Crystal	System	Method	Remark	Quadrupole coupling C_Q of ¹⁷O [MHz]	Field-gradient asymmetry η
amorphous InGaZnO4 with a low mass density of 4.75 g cm⁻³	O atom (bonded to 1 In, 1 Ga and 2 Zn at 1.89 to 2.13 Å), pristine structure from quench run 1	r2SCAN meta-GGA	such values missed their lab check; a learned potential made the glass	3.17	0.28